crystal	space group	case	method	remark	result	measured
SrSe	#160	-	PBE0	-	calculated direct gap Eg,dir 4.113 eV	SrSe (phase not stated): smallest direct gap 4.47 eV (2 K, at X)
Ta8Ag	#139	-	HSE06	-	formation energy from the elements 0.1 eV per atom	-
SrCu2SiS3Se	P1	-0.8% biaxial strain in the (001) plane	r²SCAN	-	V/N 21 Å^3/atom	-
Sc2AuIn	#123	at 2 GPa	TASK	doubtful	mean Fermi velocity ⟨vF⟩ 4.730 10⁵ m/s	-
In7P2Sb5	#160	-	PET-MAD-S 1.6+D3(BJ) (machine-learned potential)	-	formation energy from the elements -0.2 eV per atom	-
K5H4Br	Immm	on the lattice of K5H4Cl	LAK	-	calculated bandgap 4.1 eV	-
HgSnSe	Cmme	at 1.5 GPa	PBEsol	without LO-TO splitting	ω_max(Γ) 137 cm^-1	-
Ti4IrAu	#123	-	PBEsol	without LO-TO splitting	ω_max(Γ) 337 cm^-1	-
GaBr2I	#2	at 8 GPa	r²SCAN+rVV10	-	calculated direct gap Eg,dir 2.757 eV	-
MgBeZnSe3	#156	-	MACE-MPA-0 (machine-learned potential)	-	elastic modulus C44 19.64 GPa; polycrystalline Poisson's ratio ν (Hill average) 0.312; vL (polycrystal) 4.766 km/s; S-wave velocity of the polycrystalline material 2.493 km/s; elastic Debye temperature θD 293.2 K	-
MoSi2-type Au2Al	-	-1% biaxial strain in the (001) plane	EAM (force field)	-	frequency of the lowest Γ-point optical mode (negative values denote imaginary frequencies) 96.07 cm^-1	-
La3YS6	#156	-1.5% biaxial strain in the (11-20) plane	r²SCAN	-	strain energy per atom 2.382 meV/atom; mean biaxial stress (tension positive) -1.000 GPa	-